{"compound": "tsumoite (bismuth monotelluride)", "system": "Se_Te center (site 2 of 3), 5.56% Se substitution", "method": "DFT (r2SCAN)", "calculated gap between filled and empty levels [eV]": 0.103}
{"compound": "wurtzite indium phosphide", "space_group": "P63mc", "system": "Pb_In center, 1 of 18 replaced", "method": "rev-vdW-DF2", "remark": "doubtful", "net spin moment of the cell [μB]": 0.246, "largest spin moment on one atom [μB]": 0.026}
{"compound": "ZrSnS2Se2", "space_group": "Pm", "system": "two-dimensional crystal, 2 layers thick", "method": "PBE+D3(BJ)", "remark": "doubtful", "work function [eV]": 6.02}
{"compound": "ordered Ba0.5Sr0.5FI", "space_group": "P21/m", "system": "(010) slab, 9.1 Å slab", "method": "HSE06@PBE", "calculated band gap [eV]": 5.17}